DFT results

PET-OMat-S (machine-learned potential) run on La2RhPdB2N2 (P-4m2) finished: formation energy = -1.1 eV/atom
PBEsol run on SrCaAs4 (C2/m) finished: bulk modulus = 51 GPa
r²SCAN run on Sn3Te4 (R-3m) (remark: doubtful: it includes the strain energy of another functional's geometry) finished: formation energy = -0.2 eV/atom
PBEsol run on CoGaB2O6 (R-3), opposite spins on successive (0001) layers finished: volume = 8 Å³/atom
r2SCAN+D3(BJ) run on CdIrF6 (R-3) finished: volume = 14 Å³/atom
PBEsol run on SrRhHgGa2 (P4/mmm), lattice fixed to that of SrCoHgGa2 finished: density of states within about 0.2 eV of the Fermi level = 0.484 states/eV per atom
HSE12s run on Sc6IrCo5 (Cmmm) finished: net magnetic moment = 0.1 μB/atom
r²SCAN run on Li2SrGeS3Se (Cm) finished: formation energy = -1.4 eV/atom